First-principles data

crystal & method & ground-state charge for electron chemical potential at midgap [e] \\
\hline
N on Se's site in free-standing monolayer WSe2 (2H) under 2% biaxial compression & rev-vdW-DF2 & -1 \\